* SbSe2 (space group C2/m), biaxially strained by -1% in the (001) plane: LDA calculated electronic band gap 0.6 eV
* SnZn4Se5 (space group I4/mmm): PBEsol DOS within ~0.2 eV of EF 0.206 states/eV per atom
* Be2Si2BiAs3 (space group C2): DD-r2SCANH optical absorption threshold at 10 per micron 2.503 eV, 589 nm reflectivity 35.11 %, index of refraction at 589 nm 3.908, extinction coefficient k at 589 nm 0.050, index of refraction at 193 nm 1.609, extinction coefficient k at 193 nm 2.854
* Co7Pd (space group P-6m2), +1% biaxial strain parallel to (10-10), zero out-of-plane strain: TM DOS within ~0.2 eV of EF 0.857 states/eV per atom, spin polarization around the Fermi energy -65.76 %, largest on-site spin moment 1.744 Bohr magnetons